Calculated properties

Q: What does r2SCAN+rVV10 give for MgLaPt4Al2 (space group R-3m, rhombohedral)?
A: The DOS within ~0.2 eV of EF is 0.352 states/eV per atom.

Q: What does HSE06+D3(BJ) give for a neutral Se-site vacancy (site 4 of 4) in HfPt4S2Se8 (space group P-3m1, trigonal) (supercell size: 45 atoms)?
A: The theoretical widest DOS gap near the Fermi level EF is 0.205 eV and the theoretical HOMO-LUMO energy gap ΔEHL is 0.205 eV.

Task: estimate the WC result for ScSi (001) (space group Pnma, orthorhombic) (5.3 Å thin film) (remark: doubtful: it includes the strain energy of another functional's geometry).
Answer: specific surface energy 1.9 J m-2

Q: What does DFT-r2SCAN give for a Re substitutional on Al (next to 1 N) in Al6C3N2 (space group R-3m, rhombohedral) (substituted fraction x = 1/24)?
A: The length of lattice vector a is 3.267 Å, the lattice parameter c is 40.08 Å, the mean dopant–nearest-neighbour distance is 1.871 Å and the volume change per atom is 0.232 %.

Q: What does rMS-RPBEl give for a neutral Sn vacancy in ScPdSn (space group P-62c) (36-atom cell, from the pure elements) (remark: doubtful: it includes the strain energy of another functional's geometry)?
A: The formation energy E_f is 2.6 eV.

Task: estimate the optB88-vdW result for Cs2SeCl6 (110) (space group Fm-3m, cubic) (14.5 Å thin film).
Answer: ionization energy 6.7 eV

Task: estimate the r2SCAN+rVV10 result for CaCu2GeS4 (space group I-42m, tetragonal).
Answer: effective mass of electrons 0.67 m₀

Task: estimate the DFT-PBEsol result for a neutral Zn-site vacancy in Ti2ZnGa (space group P4/mmm, tetragonal) (supercell size: 32 atoms).
Answer: DOS within ~0.4 eV of EF 0.900 states/eV per atom

Task: estimate the r2SCAN+SOC result for Ta6Mo (101) (space group I4/mmm, tetragonal) (9.6 Å thin film).
Answer: theoretical bandgap 0.0 eV

Q: What does DFT-PBEsol give for the (100) surface of Nb4CrN5 (space group I4/m) (10.3 Å film)?
A: The specific surface energy is 1.6 J m-2.

Q: What does DFT-r2SCAN give for the (110) surface of SrMg2Y (space group P4/mmm) (5.6 Å film)?
A: The average distance from each atom to its closest neighbor is 3.214 Å, the extent of the slab's atomic coordinates along the surface normal is 2.944 Å and the shortest nearest-neighbor distance is 3.087 Å.

Task: estimate the PET-OMat-S (machine-learned potential) result for CoPt2Cu (space group I4/mmm).
Answer: E_form -0.1 eV atom⁻¹

Task: estimate the DFT-PBEsol result for a neutral Co-on-Zn antisite in ScCo4Zn (space group F-43m) (24-atom cell).
Answer: DOS within ~0.4 eV of EF 1.199 states/eV per atom, spin polarization near the Fermi level -60.83 %, net spin magnetic moment per cell 20.91 μB and maximum local spin moment 1.752 μB

Q: What does SOGGA11 give for ordered Ba0.5Sr0.5MnF6 (space group R-3m, rhombohedral) (remark: doubtful)?
A: The directionally averaged hole effective mass (harmonic mean) is 6.813 m₀.

Q: What does rVV10 give for Sn3ZnO4 (space group Pm, monoclinic)?
A: The mean Sn–neighbor distance (3 nearest neighbors) is 2.165 Å.

Task: estimate the DFT-r2SCAN result for Na2AgAsS4 (space group Pmn2_1, orthorhombic).
Answer: directionally averaged hole effective mass (harmonic mean) 1.196 m₀, median optical transition energy 6.141 eV and ΔE_mix vs. Pmn21 Ag3AsS4 and Pmn21 Na3AsS4 7.341 meV per atom